Simulation summary

We ran HSE06 hybrid DFT on Y on Sr's site in Sr2YAlTe5 in Cmc21 (site 4a at 0 0.12 0.36) (remark: further charges may be stable) and found that its transition level above valence band (+1/0) is 1.73 eV and its transition level below conduction band (+1/0) is 0.03 eV.
When a Te-site vacancy in Al₂Ag₂Te₃Se in C2, no. 5 (Wyckoff position 2a (0, 0.71, 0)) is calculated with DD-RSH-CAM, the transition level above valence band (+2/0) is 0.77 eV, the transition level below conduction band (+2/0) is 1.70 eV, the transition level above valence band (0/-1) is 1.48 eV, the transition level below conduction band (0/-1) is 1.00 eV, the transition level above valence band (-1/-2) is 1.89 eV and the transition level below conduction band (-1/-2) is 0.58 eV.
We ran r²SCAN with HSE06 band edges on a F-for-O substitution in Tb₃ONSe₂ in C2/m, no. 12 (remark: 4f levels left out) and found that its transition level above valence band (+1/0) is 2.88 eV and its transition level below conduction band (+1/0) is 0.06 eV.
When a Sb-on-Te antisite defect in In₂AgSbTe₂ in Cmc2₁, no. 36 is calculated with HSE06 hybrid DFT, the transition level above valence band (0/-1) is 0.07 eV and the transition level below conduction band (0/-1) is 0.40 eV.
We ran r²SCAN with HSE06 band edges on the S self-interstitial in Zn₂TeS in Cm, no. 8 (remark: further charges may be stable) and found that its transition level above valence band (0/-2) is 1.85 eV and its transition level below conduction band (0/-2) is 0.25 eV.
When a Mg-for-Hf substitution next to an Y-for-Hf substitution in HfO₂ in Pca2₁, no. 29 is calculated with HSE06 hybrid DFT, the transition level above valence band (0/-1) is 0.92 eV, the transition level below conduction band (0/-1) is 5.16 eV, the transition level above valence band (-1/-3) is 1.63 eV and the transition level below conduction band (-1/-3) is 4.45 eV.
When a C-for-N substitution in rocksalt AlN is calculated with r²SCAN with HSE06 band edges (remark: further charges may be stable), the transition level above valence band (0/-1) is 1.08 eV and the transition level below conduction band (0/-1) is 4.98 eV.
When Hf vacancy in Ba2Hf3O8 in C2/m (site 4h at 0 0.26 0.5) is calculated with HSE06 hybrid DFT (remark: further charges may be stable), the transition level above valence band (+1/0) is 1.36 eV, the transition level below conduction band (+1/0) is 4.34 eV, the transition level above valence band (0/-1) is 1.68 eV, the transition level below conduction band (0/-1) is 4.03 eV, the transition level above valence band (-1/-4) is 2.27 eV and the transition level below conduction band (-1/-4) is 3.44 eV.
We ran r²SCAN with HSE06 band edges on a vanadium-for-Mg substitution in Mg₆Se₅S in C2/m, no. 12 (Wyckoff position 4i (0.26, 0, 0.75)) and found that its transition level above valence band (+2/+1) is 0.16 eV, its transition level below conduction band (+2/+1) is 2.62 eV, its transition level above valence band (+1/0) is 1.01 eV and its transition level below conduction band (+1/0) is 1.77 eV.
We ran HSE06 hybrid DFT on O on P's site in Ba2MgGa2P4 in C2/m (site 4i at 0.48 0 0.23) and found that its transition level above valence band (+1/0) is 0.90 eV and its transition level below conduction band (+1/0) is 0.01 eV.
We ran HSE06 hybrid DFT on a Pr-for-Sr substitution in NbAlSr₄O₈ in P2₁/c, no. 14 (Wyckoff position 4e at (0.21, 0.22, 0.55)) (remark: further charges may be stable; 4f levels left out) and found that its transition level above valence band (+1/0) is 4.14 eV and its transition level below conduction band (+1/0) is 0.47 eV.
We ran r²SCAN with HSE06 band edges on a S-for-O substitution in Au₂Se₄O₁₁ in C2/c, no. 15 (Wyckoff position 8f (0.1, 0.01, 0.5)) and found that its transition level above valence band (+2/0) is 1.25 eV and its transition level below conduction band (+2/0) is 1.73 eV.
When a Nd-on-Ba antisite defect in GaNdBaO₄ in P2₁2₁2₁, no. 19 is calculated with r²SCAN with HSE06 band edges (remark: further charges may be stable; 4f levels left out), the transition level above valence band (+1/-1) is 4.38 eV and the transition level below conduction band (+1/-1) is 1.10 eV.
We ran HSE06 hybrid DFT on the Te self-interstitial in GaTeCl in Pnnm, no. 58 (remark: further charges may be stable) and found that its transition level above valence band (0/-2) is 2.53 eV and its transition level below conduction band (0/-2) is 0.50 eV.
We ran HSE06 hybrid DFT on an Au-site vacancy in AuAg₃SeS in I2₁3, no. 199 and found that its transition level above valence band (+1/-1) is 0.34 eV and its transition level below conduction band (+1/-1) is 0.67 eV.
We ran r²SCAN with HSE06 band edges on a Mo-for-Sb substitution in LiSbF₆ in R-3, no. 148 and found that its transition level above valence band (+1/0) is 4.38 eV, its transition level below conduction band (+1/0) is 3.38 eV, its transition level above valence band (0/-1) is 6.72 eV and its transition level below conduction band (0/-1) is 1.04 eV.
When a Ca-for-Y substitution in Y₂Te₃ in R-3m, no. 166 is calculated with r²SCAN+rVV10 with HSE06 band edges, the transition level above valence band (0/-1) is 0.05 eV and the transition level below conduction band (0/-1) is 1.46 eV.
We ran DD-RSH-CAM on a Se-on-Zn antisite defect in Zn₂SeS in P3m1, no. 156 (1b site (1/3, 2/3, 0.48)) (remark: further charges may be stable) and found that its transition level above valence band (+2/+1) is 0.55 eV, its transition level below conduction band (+2/+1) is 2.73 eV, its transition level above valence band (+1/0) is 1.07 eV, its transition level below conduction band (+1/0) is 2.22 eV, its transition level above valence band (0/-2) is 2.13 eV and its transition level below conduction band (0/-2) is 1.16 eV.
When the F self-interstitial in TeOF₂ in P2₁, no. 4 is calculated with DD-RSH-CAM, the transition level above valence band (+1/-1) is 3.53 eV and the transition level below conduction band (+1/-1) is 3.93 eV.
We ran HSE06 hybrid DFT on a Si-for-As substitution in zircon-type YAsO₄ (remark: further charges may be stable) and found that its transition level above valence band (0/-1) is 1.19 eV and its transition level below conduction band (0/-1) is 4.92 eV.
When a K-for-Ba substitution in SnAg₂BaSeS₃ in P1, no. 1 is calculated with HSE06 hybrid DFT, the transition level above valence band (0/-1) is 0.04 eV and the transition level below conduction band (0/-1) is 1.17 eV.
We ran HSE06 hybrid DFT on a Ti-for-Al substitution next to a Zn-for-Al substitution in corundum (Al₂O₃) and found that its transition level above valence band (+2/+1) is 0.15 eV, its transition level below conduction band (+2/+1) is 7.95 eV, its transition level above valence band (+1/0) is 0.51 eV, its transition level below conduction band (+1/0) is 7.60 eV, its transition level above valence band (0/-1) is 4.62 eV and its transition level below conduction band (0/-1) is 3.49 eV.
When Si on P's site in Ba2In5P5 in Pnma (site 4c at 0.3 0.25 0.12) is calculated with HSE06 hybrid DFT, the transition level above valence band (0/-1) is 0.03 eV and the transition level below conduction band (0/-1) is 0.83 eV.
We ran r²SCAN with HSE06 band edges on Sn on Bi's site in Bi2SiO5 in Cmc21 (remark: further charges may be stable) and found that its transition level above valence band (+1/-1) is 2.24 eV and its transition level below conduction band (+1/-1) is 1.79 eV.
When Ni on Ge's site in Sr3GeO5 in P4/ncc is calculated with r²SCAN with HSE06 band edges (remark: further charges may be stable), the transition level above valence band (0/-1) is 1.13 eV, the transition level below conduction band (0/-1) is 3.49 eV, the transition level above valence band (-1/-2) is 3.02 eV, the transition level below conduction band (-1/-2) is 1.61 eV, the transition level above valence band (-2/-3) is 4.62 eV and the transition level below conduction band (-2/-3) is 0.00 eV.
We ran r²SCAN+rVV10 with HSE06 band edges on Pr on Ga's site in Ga2TeSe2 in I41md (remark: 4f levels left out) and found that its transition level above valence band (+1/0) is 0.33 eV, its transition level below conduction band (+1/0) is 2.19 eV, its transition level above valence band (0/-2) is 2.11 eV and its transition level below conduction band (0/-2) is 0.42 eV.
We ran DD-RSH-CAM on a C-for-O substitution in Rh2O3(II)-type In₂O₃ (crystallographic site 8d, x/a = 0.15, y/b = 0.39, z/c = 0.4) (remark: further charges may be stable) and found that its transition level above valence band (+4/+3) is 3.14 eV, its transition level below conduction band (+4/+3) is 0.22 eV, its transition level above valence band (+3/+2) is 3.24 eV, its transition level below conduction band (+3/+2) is 0.12 eV, its transition level above valence band (+2/+1) is 3.31 eV and its transition level below conduction band (+2/+1) is 0.06 eV.
When an O-for-P substitution in Be₂GeSiP₄ in I-4, no. 82 is calculated with HSE06 hybrid DFT, the transition level above valence band (+1/0) is 0.62 eV, the transition level below conduction band (+1/0) is 0.96 eV, the transition level above valence band (0/-1) is 1.16 eV and the transition level below conduction band (0/-1) is 0.42 eV.
We ran r²SCAN with HSE06 band edges on a Br-for-Se substitution in spinel Sc₂MgSe₄ in Fd-3m, no. 227 and found that its transition level above valence band (+1/0) is 2.00 eV and its transition level below conduction band (+1/0) is 0.03 eV.
When an Er-for-Hg substitution in SnHgCu₂SeS₃ in Cm, no. 8 is calculated with r²SCAN with HSE06 band edges (remark: 4f levels left out), the transition level above valence band (+1/0) is 0.61 eV and the transition level below conduction band (+1/0) is 0.01 eV.
We ran HSE06 hybrid DFT on the Si self-interstitial in Ga₂SiSe in I-42d, no. 122 (remark: further charges may be stable) and found that its transition level above valence band (+2/+1) is 0.61 eV, its transition level below conduction band (+2/+1) is 1.15 eV, its transition level above valence band (+1/0) is 0.79 eV, its transition level below conduction band (+1/0) is 0.97 eV, its transition level above valence band (0/-2) is 1.35 eV and its transition level below conduction band (0/-2) is 0.41 eV.
We ran r²SCAN+rVV10 with HSE06 band edges on a Se-site vacancy in Al₂Ag₂TeSe₃ in C2, no. 5 (multiplicity 4, Wyckoff letter c, fractional position 0.25, 0.27, 0.71) and found that its transition level above valence band (+2/0) is 0.45 eV, its transition level below conduction band (+2/0) is 1.74 eV, its transition level above valence band (0/-1) is 1.80 eV and its transition level below conduction band (0/-1) is 0.39 eV.